DFT results

AgMn6(P3O10)(P2O7)2 (P21/m)
functional: r²SCAN+U
EFG V_zz (Ag): 5.32 ×10²¹ V/m²
asymmetry parameter η of the Ag EFG tensor: 0.40